Compound & Symmetry & Case & Theory & Result \\
\hline
Fe₂PbRu & Fm3̄m, cubic & - & SevenNet-l3i5 (machine-learned potential) & volume 15 Å³ per atom \\
hexagonal close-packed Ru & - & (0001)-plane biaxial strain: +0.5% & EAM (force field) & energy relative to the unstrained cell 1.068 meV/atom; mean in-plane stress, positive in tension 2.083 GPa \\